rhombohedral Th2GeWN6 (#146) | r2SCAN meta-GGA | magnetic moment per atom: 0.00 Bohr magnetons per atom
yttrium scandium gallium garnet (Y3Sc2Ga3O12) | r2SCAN meta-GGA | magnetic moment per atom: 0.00 Bohr magnetons per atom
trigonal LiBiSe2 (#156) | r2SCAN meta-GGA | magnetic moment per atom: 0.00 Bohr magnetons per atom
orthorhombic BaCaPt (#62) | DFT-LDA | magnetic moment per atom: 0.00 Bohr magnetons per atom
orthorhombic Zn2GaAsTe2 (#44) | r2SCAN+rVV10 | magnetic moment per atom: 0.00 Bohr magnetons per atom
hexagonal NaAg2Bi (#191) | r2SCAN meta-GGA | magnetic moment per atom: 0.00 Bohr magnetons per atom
tetragonal CaHfRh4Si4 (#123) | r2SCAN meta-GGA | magnetic moment per atom: 0.00 Bohr magnetons per atom
tetragonal Ir2FeAl (#123) | r2SCAN meta-GGA | magnetic moment per atom: 0.00 Bohr magnetons per atom